DFT results

Cr2SnTeO8 (Cmmm, orthorhombic)
functional: r2SCAN+U
me* along b: 0.50 m_0
electron effective mass along a: 0.66 m_0
electron effective mass along c: 0.89 m_0

triclinic SmBO3
functional: r2SCAN
conduction-band effective mass at 10° from the c axis: 2.0 m_0
me* at 32° from b: 2.8 m_0
me* (32° from a*): 4.4 m_0